Computed values

Q: What does HSE06 give for an Al-on-In substitution complexed with a N-on-O substitution in c-indium(III) oxide (charge 0, spin 1/2, on the In site with 6 O at a mean 2.18 Å, about C1 symmetry, nucleus: In with 5 O at 2.14 to 2.29 Å and 1 N at 2.22 Å, 2.22 Å from the atom with the most spin) (remark: the isotropic part lacks core polarization)?
A: The Fermi contact hyperfine parameter a of ¹¹⁵In is -180 MHz and the anisotropic ¹¹⁵In hyperfine interaction constant b (A∥ = a + 2b) is -3.49 MHz.

Task: estimate the r2SCAN on HSE06 geometries result for a C-on-P substitution complexed with a Cd-on-In substitution in ZB indium phosphide (charge -1, spin 1/2, about C3v symmetry, nucleus: In with 4 P at 2.55 to 2.56 Å, 4.68 Å from the atom with the most spin, mean of 3 alike) (remark: the isotropic part lacks core polarization; in a test radical the isotropic part was over 25% off the all-electron value).
Answer: Fermi contact hyperfine parameter a of ¹¹⁵In -16.8 MHz and anisotropic ¹¹⁵In hyperfine interaction constant b (A∥ = a + 2b) -0.54 MHz